Compound  Space group  System  Method  Remark  Result
PbGe$_3$Se$_4$  Pm  +3% biaxial strain in (001), no Poisson relaxation  GW (G0W0 from PBE)  -  calculated energy band gap 1.2 eV
MoWTaS$_6$  P3m1  +1.5% biaxial strain in (0001), no Poisson relaxation  LDA  -  N(E) within ~0.2 eV of E$_F$ 0.275 states/eV per atom
CuInO  Cmme  under an applied pressure of 15 GPa  GGA-PBEsol  -  lattice parameter a 5.929 Å; length of lattice vector b 8.822 Å; lattice constant c 3.042 Å; density 8.113 g/cm3; mean nearest-neighbor separation 1.977 Å; min. In–1NN distance 2.247 Å
VCrS$_4$  P$\bar{6}$m2  -  r²SCAN  -  net magnetic moment μ 0.2 μB/atom
In2GaAlO6  R3  -  SevenNet-l3i5 (machine-learned potential)  -  Voigt–Reuss–Hill shear modulus 76.97 GPa; VRH-averaged elastic modulus E 202.3 GPa; elastic constant C$_{11}$ 317.0 GPa; elastic constant C$_{12}$ 159.2 GPa; elastic constant C$_{13}$ 110.8 GPa; elastic constant C$_{33}$ 260.5 GPa
ordered In$_{0.5}$Ga$_{0.5}$As$_{0.5}$Sb$_{0.5}$  Pmm2  under biaxial strain of -1.5% in the (010) plane  r²SCAN  -  E$_{strain}$ 4.738 meV atom⁻¹; average in-plane stress (tensile positive) -1.747 GPa
NiFe$_2$MnGe$_2$  P3m1  -  MACE-MPA-0 (machine-learned potential)  without LO-TO splitting  highest-frequency Γ mode without LO–TO splitting 252 cm^-1
K$_2$SbNbO$_6$  Pmm2  -  r²SCAN  -  average electron effective mass 0.27 m₀